Task: estimate the r2SCAN+rVV10 result for Fe1 Si1 Sr1 (P4/nmm, no. 129).
Answer: largest atomic moment 2.66 μB, magnetisation 0.00 T, size of the spin polarisation at Fermi level 0.0 % and lead of parallel spins over the best other order -67 meV per magnetic atom